r2SCAN predicts that ScAuIn (P-62c) has a volume of 20.4 Å³/atom.

derived from HSE06, and from the study of self-trapping (r²SCAN, with the carrier's self-interaction removed) gives Ba2As2O7 (P-1) a calculated band gap less the depth of the self-trapped hole's level of 3.33 eV.

r2SCAN predicts that PrEu$_{2}$ (103) (I4/mmm) has a work function of 3.01 eV.

r²SCAN+rVV10 gives Sc$_{5}$Ni$_{4}$Ge$_{6}$ (001) (Immm) (ISPIN = 1) a work function of 3.18 eV.

r²SCAN+rVV10 gives zirconium monoboride (0001) (R-3m) a surface energy of 1.97 J/m2.

r²SCAN+rVV10 predicts that NaGa(SO$_{4}$)$_{2}$ (C2/m) has a shear modulus of 40 GPa and a Young's modulus of 96 GPa.

PBEsol gives the (010) surface of Pt3Si (Pnma) a surface energy of 1.88 J/m2.

r²SCAN+U predicts that the neutral oxygen vacancy (Vac$_{\mathrm{O}}$) in LiTi$_{2}$V$_{3}$O$_{8}$ (R-3m) (O-rich) has a defect formation energy of 6.34 eV.

Experiment gives Mg2GeSe4 (Pnma) a band gap of 2.02 eV (orthorhombic, single crystal). HSE06 gives Mg$_{2}$GeSe$_{4}$ (Pnma) a calculated band gap of 2.41 eV.

r2SCAN predicts that Zr$_{4}$Pd$_{18}$Cd$_{2}$C (I4mm) (ISPIN = 1) has a volume of 15.6 Å³/atom.

r2SCAN predicts that Mg$_{2}$Ag$_{30}$O (P4/mmm) (ISPIN = 1) has an energy of formation of -0.09 eV/atom.

r2SCAN predicts that ZrFe$_{3}$Si$_{2}$ (C2/m) has an energy of formation of -0.46 eV/atom.

r2SCAN gives LiZrGa$_{2}$ (P4/mmm) a volume of 16.7 Å³/atom.

HSE06 (on a learned potential's structures, which DFT didn't relax again where its forces were small, with any size correction from that potential's own relaxations, and in HSE06's lattice) predicts that MgInGaO4 (P4122) (ion: Cu, by: interstitial, directions: 1) has a migration barrier for interstitial Cu along the easiest path, by HSE06 of 0.476 eV.

r²SCAN+rVV10 predicts that ScHf$_{2}$Sb (Cmcm) has a shear modulus of 51 GPa and a Young's modulus of 131 GPa.

HSE06 with spin-orbit coupling where it matters, at 300 K gives ZnBeO$_{2}$ (I-42d) a density-of-states mass of the electrons in HSE06 of 0.39 mₑ.